Within TM, a neutral Co-on-Ir antisite in intermetallic Sc4IrCo2 (space group R-3m, no. 166) (28 atoms/cell) is found to have a near-Fermi-level density of states (DOS, window half-width ≈ 0.4 eV) of 0.677 states/eV per atom.
Within r2SCAN+D3(BJ)-ATM, the intermetallic Y2CuAl3(10-10) surface (space group P6_3/mmc, no. 194) (9.5 Å thin film) is found to have a vacuum work function of 3.16 eV.
A (110)-oriented surface of copper molybdenum oxide CuMoO4 (space group Cmcm, no. 63) (14.4 Å thin film) was studied in r²SCAN, where its max. atomic spin moment m_s equals 0.969 μ_B.
the intermetallic Hf2NiAg3(110) surface (space group P4mm, no. 99) (9.7 Å thin film) was studied in GGA-PBEsol, where its surface formation energy equals 1.58 J m-2.
Na2Pb2S3 (space group C2/m) was studied in GGA-PBEsol, where its enthalpy of formation equals -0.75 eV atom⁻¹.
Within vdW-DF3-opt2, a (11-20)-oriented slab of ordered Sc2In0.5Al0.5 (~7 Å thick, outermost Al replaced by Ga) is found to have a near-Fermi-level density of states (DOS, window half-width ≈ 0.2 eV) of 1.410 states/eV per atom.
A neutral missing Rh atom (site 1 of 5) in intermetallic ScZr3Rh12 (space group P4/mmm, no. 123) (32-atom supercell, elemental reference states) was studied in r²SCAN, where its defect formation enthalpy ΔH_f equals 2.16 eV.
Within r2SCAN+D3(BJ)-ATM, a (11-20)-oriented surface of potassium lutetium oxide KLuO2 (space group P6_3/mmc, no. 194) (8.4 Å thin film) is found to have a surface formation energy of 1.38 J m-2.
A (100)-oriented surface of zirconium manganese germanide ZrMnGe (space group I4/mmm, no. 139) (11.3 Å thin film) was studied in r²SCAN, where its surface formation energy equals 1.98 J m-2.
Ca2Mg10AlIn2Ga (space group C2, no. 5) was studied in AM05 (remark: doubtful: it includes the strain energy of another functional's geometry), where its enthalpy of formation equals -0.13 eV atom⁻¹.
A (100)-oriented surface of zirconium platinum germanide Zr2PtGe (space group P2_1/m, no. 11) (10.2 Å thin film) was studied in HISS, where its vacuum work function equals 3.91 eV.
Within GGA-PBEsol, a Pb dopant on an In site (site 2 of 2) in potassium scandium indium bromide KScIn2Br6 (space group R3, no. 146) (site fraction 1/6) is found to have a net magnetic moment of the simulation cell (spin only) of 1 μ_B and a max. atomic spin moment m_s of 0.431 μ_B.
A sheet of GeSeTe (space group C2/m) (1 layer) was studied in r2SCAN+D3(BJ) (remark: doubtful), where its vacuum work function equals 4.78 eV.
A Cr dopant on a Nb site in niobium aluminum carbide Nb3Al2C (space group P4_132, no. 213) (8.33% Cr substitution) was studied in GGA-PBEsol, where its net magnetic moment of the simulation cell (spin only) equals 0.952 μ_B and its max. atomic spin moment m_s equals 0.920 μ_B.
the intermetallic MgLa2Al(110) surface (space group Fm-3m, no. 225) (13.5 Å thin film) was studied in GGA-PBEsol, where its vacuum work function equals 3.33 eV.
Within HSE, the uranium silicide U3Si (space group I4/mcm, no. 140) is found to have a computed band-gap energy of 0.00 eV. Experiment gives it a band gap of 0 eV (metallic, no gap).
Within r2SCAN+SOC, the intermetallic Ta5W(101) surface (space group P4/mmm, no. 123) (12.4 Å thin film) is found to have a vacuum work function of 3.83 eV.
Within r2SCAN+SOC, the intermetallic Pd4AuIn(100) surface (space group C2/m, no. 12) (8.4 Å thin film) is found to have a vacuum work function of 4.60 eV.
Within rev-vdW-DF2, the intermetallic RhCu4Zn5(110) surface (space group P4/mmm, no. 123) (6.3 Å thin film) (remark: doubtful: it includes the strain energy of another functional's geometry) is found to have a surface formation energy of 1.37 J m-2.
Na2GaF5 (space group C2/m) was studied in HSE, where its computed band-gap energy equals 7.74 eV.
Sc10SbAs7Se2 (space group Pm) was studied in HSE, where its near-Fermi-level density of states (DOS, window half-width ≈ 0.4 eV) equals 0.208 states/eV per atom and its mixing energy relative to Sc5Sb4Se and Sc5As4Se in the I4/m structure equals 13.48 meV/atom.
Within r²SCAN, intermetallic Fe2Pt9Au (space group P4/mmm, no. 123) is found to have a near-Fermi-level density of states (DOS, window half-width ≈ 0.4 eV) of 0.732 states/eV per atom, a spin polarization near the Fermi level of -11.48 % and a max. atomic spin moment m_s of 3.579 μ_B.
Within PBE0, the niobium vanadium oxide NbVO5 (space group P2_1/m, no. 11) is found to have a computed max. energy gap near E_F of 4.288 eV and a computed HOMO-LUMO gap of 4.288 eV.
ordered In0.75Ga0.25Se (space group Cm, no. 8) was studied in r2SCAN+D3(BJ), where its enthalpy of formation equals -0.65 eV atom⁻¹.